Simulation summary

## Fe$_{12}$LaKO$_{20}$ (F23, No. 196)
r2SCAN+U results
energy gain of the lowest magnetic state found (collinear or noncollinear) over the trial's own order: 8.7 meV per magnetic atom
energy lowering due to spin noncollinearity with the structure frozen: 12.7 meV per magnetic atom
spin-spin angle θ$_{ij}$ of the nearest noncollinear pair: 122 °
stabilisation energy of non-collinear magnetic order with respect to the lowest-energy collinear order: 8.7 meV per magnetic atom
energy lowering from the most stable planar or collinear to a non-coplanar spin structure: 4.6 meV per magnetic atom
E$_{FM}$ − E$_{min}$ (minimum over collinear and non-collinear orders): 295 meV per magnetic atom

## Ru$_3$Co (P6$_3$/mmc, No. 194)
DFT-r2SCAN results
calculated band gap: 0.00 eV

## CrTi$_3$Ge$_8$ (C222, No. 21)
DFT-PBEsol results
average volume per atom: 15.1 A^3/atom

## Ga$_3$Mn$_2$Si$_2$ (I4/mmm, No. 139)
DFT-r2SCAN results
magnetization M: 0.00 μB per atom

## (11$\bar{2}$0) As$_2$Te$_3$ surface (R3c, No. 161)
r2SCAN+rVV10 results
surface energy per unit area: 0.45 J/m^2

## (1 1 0) Al$_3$Mn$_2$ surface (P4$_1$32, No. 213)
DFT-r2SCAN results
work function: 4.25 eV

## NbN$_2$ (Cmce, No. 64)
DFT-r2SCAN results
magnetization M: 0.00 μB per atom

## Cr$_2$NbP$_2$ (P$\bar{3}$, No. 147), double counting: fixed, bands: r2scan, kelvin: 600
r2SCAN+DMFT at 600 K with a fixed double counting results
minimum of the magnetic-ion character at the VBM and at the CBM (DMFT, 0 if gapless or if the gap is set by a wide band): 0.00 %

## MoIn$_2$O$_5$ (Cc, No. 9)
r2SCAN+U results
formation energy from the elements: -1.89 eV/atom

## IrRu$_3$ (R$\bar{3}$m, No. 166)
DFT-r2SCAN results
calculated band gap: 0.00 eV

## Al6TeO12 (R-3)
DFT-HSE06 results
formation energy from the elements: -2.66 eV/atom

## (10$\bar{1}$4) MoBeN$_2$ surface (R3m, No. 160)
DFT-r2SCAN results
remark: may be polar
surface energy per unit area: 2.66 J/m^2